ωB97M-V/C-PCM//B3LYP-D4 run on HF attack on a SiF₃-OSiH₃ cluster representing SiO₂ with Si–O bond rupture in aqueous medium, no further explicit solvent waters, etchant at 1 M, associative pathway (remark: this method missed its lab check; no saddle was found, so a constrained structure stands in for it; in ωB97M-V/SMD it lies below a neighboring minimum, so is no barrier from that side) finished: Gibbs energy of the second transition state relative to the separated reactants (Si-O breaks, 25 °C) = 21.6 kJ/mol
LC-ωPBE-D3(BJ)/SMD//B3LYP-D4 run on the aqueous cleavage of the Si-Cl bond of SiH(SiH3)2-Cl (a cluster model of silicon after a halogen's etch) by HF2⁻, 3 further explicit waters, etchant at 1 mol/L, associative path (remark: this method missed its lab check; no saddle was found, so a constrained structure stands in for it) finished: Gibbs energy of the second transition state relative to the separated reactants (Si-Cl breaks, 25 °C) = 2.9 kJ/mol
ωB97M-V/C-PCM//B3LYP-D4 run on aqueous Si-O scission with HF₂⁻ as the etching species (Si(OSiH₃)(OH)₂-OSiH₃ cluster for SiO₂), 6 additional explicit H₂O, etchant at 1 mol L⁻¹, associative reaction path (remark: this method missed its lab check; in ωB97M-V/SMD it lies below a neighboring minimum, so is no barrier from that side) finished: Gibbs energy of the second transition state relative to the separated reactants (H transfer, 25 °C) = 33.3 kJ/mol
r2SCAN-D4/SMD//B3LYP-D4 run on Si-Si bond scission of the silicon model cluster SiH₃-SiH₃ by F⁻ in water, 4 additional explicit H₂O, etchant at 1 mol L⁻¹, associative reaction path (remark: this method missed its lab check; no saddle was found, so a constrained structure stands in for it) finished: Gibbs energy of the second transition state relative to the separated reactants (Si-Si breaks, 25 °C) = 87.3 kJ/mol, Gibbs energy of the third transition state relative to the separated reactants (Si-O forms, 25 °C) = 89.7 kJ/mol
PBE0-D3(BJ)/SMD//B3LYP-D4 run on wet-etch step in which H₃PO₄ cleaves the Si-O bond of Si(CF₃)(OH)₂-OSiH₃, a cluster representing a low-κ film or a silane monolayer, in aqueous solution, 3 additional explicit H₂O, etchant at 1 mol L⁻¹, associative reaction path (remark: this method missed its lab check; in ωB97M-V/SMD it lies below a neighboring minimum, so is no barrier from that side) finished: Gibbs energy of the second transition state relative to the separated reactants (H transfer, 25 °C) = 36.0 kJ/mol
ωB97M-V/SMD//B3LYP-D4 run on rupture of the Si–H bond in SiH₂(OH)-H on reaction with F⁻ in aqueous medium, 3 additional explicit H₂O, etchant at 1 mol L⁻¹, associative reaction path (remark: this method missed its lab check; no saddle was found, so a constrained structure stands in for it; in ωB97M-V/SMD it lies below a neighboring minimum, so is no barrier from that side) finished: Gibbs energy of the second transition state relative to the separated reactants (Si-H breaks, 25 °C) = 78.8 kJ/mol
ωB97M-V/C-PCM//B3LYP-D4 run on wet-etch step in which aqueous F⁻ together with NH₄⁺ breaks the Si-Ge bond of SiH₂(GeH₃)-GeH₃ (cluster model for SiGe), 3 extra explicit H2O, [preassociated etchant] = 1 M, associative mechanism (remark: this method missed its lab check; no saddle was found, so a constrained structure stands in for it; in ωB97M-V/SMD it lies below a neighboring minimum, so is no barrier from that side) finished: Gibbs energy of the second transition state relative to the separated reactants (Si-Ge breaks, 25 °C) = 69.8 kJ/mol
LC-ωPBE-D3(BJ)/SMD//B3LYP-D4 run on the aqueous cleavage of the Si-Br bond of Si(SiH3)3-Br (a cluster model of silicon after a halogen's etch) by NH3, 3 further explicit waters, etchant at 1 mol/L, associative path (remark: this method missed its lab check; no saddle was found, so a constrained structure stands in for it) finished: Gibbs energy of the second transition state relative to the separated reactants (Si-Br breaks, 25 °C) = 23.0 kJ/mol
LC-ωPBE-D3(BJ)/SMD//B3LYP-D4 run on HCl attack on an Al(OH)₂(H₂O)-OAl(OH)₂(H₂O) cluster representing Al₂O₃ with Al–O bond rupture in aqueous medium, with 3 extra waters treated explicitly, 1 mol L⁻¹ preassembled etchant, metal first coordinates the incoming group (remark: this method missed its lab check; the vibrations don't confirm a saddle; includes the metal's uptake of water; the metal may hold too few waters; forms with a further bridge, which can be much lower, were left out) finished: Gibbs energy of the second transition state relative to the separated reactants (Al-O breaks, 25 °C) = -1.2 kJ/mol
r2SCAN-D4/SMD//B3LYP-D4 run on Ge silicate Ge-O scission by OH⁻ (GeF₃-OSi(OH)₃ cluster, aqueous phase), 3 additional explicit H₂O, etchant at 1 mol L⁻¹, associative reaction path (remark: this method missed its lab check; in ωB97M-V/SMD it lies below a neighboring minimum, so is no barrier from that side) finished: Gibbs energy of the second transition state relative to the separated reactants (2 H transfers, 25 °C) = -84.4 kJ/mol, Gibbs energy of the fourth transition state relative to the separated reactants (2 H transfers, 25 °C) = -113.1 kJ/mol, Gibbs energy of the fifth transition state relative to the separated reactants (H transfer, 25 °C) = -116.4 kJ/mol
ωB97M-V/C-PCM//B3LYP-D4 run on aqueous-phase hydrolysis of the Al-As linkage by water in the Al(OH)₂(H₂O)-AsH₂ cluster representing AlAs, model with 3 extra explicit waters, bond hydrolysis in pure water (remark: this method missed its lab check; in ωB97M-V/SMD it lies below a neighboring minimum, so is no barrier from that side; includes the metal's uptake of water; the metal may hold too few waters) finished: Gibbs energy of the second transition state relative to the separated reactants (H transfer, 25 °C) = 1.4 kJ/mol
ωB97M-V/C-PCM//B3LYP-D4 run on the aqueous cleavage of the Mo-O bond of MoO2(OH)-OMoO2OH (a cluster model of MoO3) by F⁻, no further explicit waters, etchant at 1 mol/L, a path on which the metal first binds the new group (remark: this method missed its lab check; the vibrations don't confirm a saddle; includes the metal's uptake of water; the metal may hold too few waters; with so few waters the separated reactants lie too high, so the etchant seems too reactive; forms with a further bridge, which can be much lower, were left out) finished: Gibbs energy of the second transition state relative to the separated reactants (Mo-O breaks, 25 °C) = -96.2 kJ/mol
ωB97M-V/C-PCM//B3LYP-D4 run on aqueous Si-Ge scission with HF₂⁻ as the etching species (SiH₂(GeH₃)-GeH₃ cluster for SiGe), 4 additional explicit H₂O, etchant at 1 mol L⁻¹, associative reaction path (remark: this method missed its lab check; no saddle was found, so a constrained structure stands in for it; in ωB97M-V/SMD it lies below a neighboring minimum, so is no barrier from that side) finished: Gibbs energy of the second transition state relative to the separated reactants (Si-Ge breaks, 25 °C) = 72.1 kJ/mol
ωB97M-V/SMD//B3LYP-D4 run on Cl₂-induced oxidation in water of the Ga–P linkage in a Ga(OH)₂(H₂O)–PH₂ cluster representing GaP, 3 extra explicit H2O, [etchant] = 1 M, multistep oxidation pathway (remark: this method missed its lab check; in ωB97M-V/SMD it lies below a neighboring minimum, so is no barrier from that side; includes the metal's uptake of water; the metal may hold too few waters) finished: Gibbs energy of the second transition state relative to the separated reactants (Ga-P breaks, 25 °C) = -228.1 kJ/mol
LC-ωPBE-D3(BJ)/SMD//B3LYP-D4 run on the aqueous cleavage of the Si-N bond of Si(NH2)3-NH2 (a cluster model of silicon nitride) by HF2⁻ with NH4⁺, 3 further explicit waters, etchant at 1 mol/L, its parts already together, associative path (remark: this method missed its lab check) finished: Gibbs energy of the second transition state relative to the separated reactants (H transfer, 25 °C) = -26.7 kJ/mol, Gibbs energy of the third intermediate relative to the separated reactants (adduct, 25 °C) = -37.4 kJ/mol
PBE0-D3(BJ)/SMD//B3LYP-D4 run on the aqueous cleavage of the Si-N bond of SiF3-N(SiH3)2 (a cluster model of silicon nitride) by F⁻, no further explicit waters, etchant at 1 mol/L, associative path (remark: this method missed its lab check; no saddle was found, so a constrained structure stands in for it; in ωB97M-V/SMD it lies below a neighboring minimum, so is no barrier from that side; with so few waters the separated reactants lie too high, so the etchant seems too reactive) finished: Gibbs energy of the second transition state relative to the separated reactants (Si-N breaks, 25 °C) = 49.0 kJ/mol
ωB97M-V/C-PCM//B3LYP-D4 run on aqueous cleavage of the Si-O bond of Si(OH)3-OCH3 (a cluster model of deposited SiO2) by water (helped by H3PO4), 3 additional explicit H₂O, etchant at 1 mol L⁻¹, associative reaction path (remark: this method missed its lab check; in ωB97M-V/SMD it lies below a neighboring minimum, so is no barrier from that side) finished: Gibbs energy of the second transition state relative to the separated reactants (Si-O breaks and H transfer, 25 °C) = 66.4 kJ/mol
LC-ωPBE-D3(BJ)/SMD//B3LYP-D4 run on the aqueous cleavage of the Ti-N bond of Ti(OH)3-NHTi(OH)3 (a cluster model of the oxidised surface of a nitride of Ti) by HCl, 3 further explicit waters, etchant at 1 mol/L, its parts already together, a path on which the metal first binds the new group (remark: this method missed its lab check; no saddle was found, so a constrained structure stands in for it; includes the metal's uptake of water; the metal may hold too few waters; forms with a further bridge, which can be much lower, were left out) finished: Gibbs energy of the second transition state relative to the separated reactants (Ti-N breaks, 25 °C) = -36.3 kJ/mol
ωB97M-V/C-PCM//B3LYP-D4 run on Si–N bond scission by aqueous HF/HCl in the SiN_x model cluster Si(OH)F₂-NHSiH₃, 3 extra explicit H2O, [preassociated etchant] = 1 M, associative mechanism (remark: this method missed its lab check; no saddle was found, so a constrained structure stands in for it) finished: Gibbs energy of the second transition state relative to the separated reactants (Si-N breaks, 25 °C) = -8.6 kJ/mol
ωB97M-V/C-PCM//B3LYP-D4 run on HCl attack on a Sn(OH)-OSnOH cluster representing SnO with Sn–O bond rupture in aqueous medium, with 3 extra waters treated explicitly, 1 mol L⁻¹ preassembled etchant, metal first coordinates the incoming group (remark: this method missed its lab check; no saddle was found, so a constrained structure stands in for it; includes the metal's uptake of water; the metal may hold too few waters; forms with a further bridge, which can be much lower, were left out) finished: Gibbs energy of the second transition state relative to the separated reactants (Sn-O breaks, 25 °C) = -124.5 kJ/mol
r2SCAN-D4/SMD//B3LYP-D4 run on scission of the hafnium–oxygen bond of Hf(OH)₃-OZr(OH)₃, a cluster model of doped or mixed HfO₂, by H₃PO₄ in water, 3 additional explicit water molecules, 1 M etchant, pathway in which the metal first binds the incoming group (remark: this method missed its lab check; in ωB97M-V/SMD it lies below a neighboring minimum, so is no barrier from that side; a structure keeps a stray imaginary mode; includes the metal's uptake of water; the metal may hold too few waters; forms with a further bridge, which can be much lower, were left out) finished: Gibbs energy of the second transition state relative to the separated reactants (H transfer, 25 °C) = -115.1 kJ/mol
PBE0-D3(BJ)/SMD//B3LYP-D4 run on aqueous-phase hydrolysis of the Ga-As linkage by water in the Ga(OH)₂(H₂O)-AsH₂ cluster representing GaAs, model with 3 extra explicit waters, bond hydrolysis in pure water (remark: this method missed its lab check; in ωB97M-V/SMD it lies below a neighboring minimum, so is no barrier from that side; includes the metal's uptake of water; the metal may hold too few waters) finished: Gibbs energy of the second transition state relative to the separated reactants (Ga-As breaks, 25 °C) = 27.4 kJ/mol
ωB97M-V/SMD//B3LYP-D4 run on HO₂⁻ oxidation of the Si–C bond of the low-k organosilicate model cluster Si(OSiH₃)(OH)₂–CH₃ in water, 3 extra explicit H2O, [etchant] = 1 M, multistep oxidation pathway (remark: this method missed its lab check; probably too high, as this functional overestimates saddles with a long O-O bond) finished: Gibbs energy of the second transition state relative to the separated reactants (C-O forms, Si-C breaks, O-O breaks and H transfer, 25 °C) = 119.4 kJ/mol
LC-ωPBE-D3(BJ)/SMD//B3LYP-D4 run on the aqueous cleavage of the Sn-O bond of Sn(OH)3-OSn(OH)3 (a cluster model of SnO2) by HF, 6 further explicit waters, etchant at 1 mol/L, a path on which the metal first binds the new group (remark: this method missed its lab check; in ωB97M-V/SMD it lies below a neighboring minimum, so is no barrier from that side; includes the metal's uptake of water; the metal may hold too few waters; forms with a further bridge, which can be much lower, were left out) finished: Gibbs energy of the second transition state relative to the separated reactants (2 H transfers, 25 °C) = -85.8 kJ/mol
ωB97M-V/SMD//B3LYP-D4 run on HF attack on a Si(OH)F₂-OSiH₃ cluster representing SiO₂ with Si–O bond rupture in aqueous medium, 6 additional explicit H₂O, etchant at 1 mol L⁻¹, associative reaction path (remark: this method missed its lab check; in ωB97M-V/SMD it lies below a neighboring minimum, so is no barrier from that side) finished: Gibbs energy of the second transition state relative to the separated reactants (H transfer, 25 °C) = 27.0 kJ/mol
r2SCAN-D4/SMD//B3LYP-D4 run on aqueous Si–Ge hydrolysis (cluster: SiH₂(OH)-GeH₃, model for: SiGe, reagent: H2O, assisting species: H₃PO₄), reactants plus 3 explicit H2O, etchant conc. 1 M, direct non-adduct route (remark: this method missed its lab check; in ωB97M-V/SMD it lies below a neighboring minimum, so is no barrier from that side) finished: Gibbs energy of the second transition state relative to the separated reactants (H transfer, 25 °C) = 53.0 kJ/mol
ωB97M-V/C-PCM//B3LYP-D4 run on Ti–N bond scission by H₃PO₄(aq) in the TiF₃-NHTi(OH)₃ cluster model of an oxidized Ti nitride surface, 3 additional explicit water molecules, 1 M etchant, pathway in which the metal first binds the incoming group (remark: this method missed its lab check; no saddle was found, so a constrained structure stands in for it; includes the metal's uptake of water; the metal may hold too few waters; forms with a further bridge, which can be much lower, were left out) finished: Gibbs energy of the second transition state relative to the separated reactants (Ti-N breaks, 25 °C) = -85.7 kJ/mol
DLPNO-CCSD(T)/CBS//B3LYP-D4 plus ωB97M-V/SMD solvation run on Si(OH)₃-H + H₃O⁺(aq) (acid hydrolysis, Si–H cleavage), 3 additional explicit H₂O, etchant at 1 mol L⁻¹, associative reaction path (remark: this method missed its lab check; in ωB97M-V/SMD it lies below a neighboring minimum, so is no barrier from that side; a structure keeps a stray imaginary mode; probably too high, as the hydronium must stay beside the bond) finished: Gibbs energy of the second transition state relative to the separated reactants (H transfer, 25 °C) = 70.1 kJ/mol
ωB97M-V/SMD//B3LYP-D4 run on wet-etch step in which aqueous F⁻ together with NH₄⁺ breaks the Si-N bond of Si(CH₃)₃-NHSiH₃ (cluster model for SiCN), 3 extra explicit H2O, [preassociated etchant] = 1 M, associative mechanism (remark: this method missed its lab check; in ωB97M-V/SMD it lies below a neighboring minimum, so is no barrier from that side) finished: Gibbs energy of the second transition state relative to the separated reactants (Si-N breaks, 25 °C) = 28.9 kJ/mol
ωB97M-V/SMD//B3LYP-D4 run on the aqueous cleavage of the Si-N bond of Si(OH)F2-NHSiH3 (a cluster model of silicon nitride) by HO2⁻ (keeping its O-O bond), 3 further explicit waters, etchant at 1 mol/L, associative path (remark: this method missed its lab check; in ωB97M-V/SMD it lies below a neighboring minimum, so is no barrier from that side) finished: Gibbs energy of the second transition state relative to the separated reactants (H transfer, 25 °C) = -1.3 kJ/mol, Gibbs energy of the fourth transition state relative to the separated reactants (Si-N breaks, 25 °C) = 0.9 kJ/mol
PBE0-D3(BJ)/SMD//B3LYP-D4 run on attack of two HF molecules in water that cleaves the Si–O bond of Si(OSiH₃)₂(OH)-OH (a molecular model of SiO₂), 3 extra explicit H2O, [preassociated etchant] = 1 M, associative mechanism (remark: this method missed its lab check; in ωB97M-V/SMD it lies below a neighboring minimum, so is no barrier from that side) finished: Gibbs energy of the second transition state relative to the separated reactants (H transfer, 25 °C) = 49.4 kJ/mol
ωB97M-V/SMD//B3LYP-D4 run on Sn-O bond-breaking step in wet etching of a tin-oxo resist by aqueous H₃PO₄ (cluster model Sn(CH₃)(OH)₂-OSn(OH)₂CH₃), 3 additional explicit water molecules, 1 M etchant, pathway in which the metal first binds the incoming group (remark: this method missed its lab check; no saddle was found, so a constrained structure stands in for it; includes the metal's uptake of water; the metal may hold too few waters; forms with a further bridge, which can be much lower, were left out) finished: Gibbs energy of the second transition state relative to the separated reactants (Sn-O breaks, 25 °C) = -24.7 kJ/mol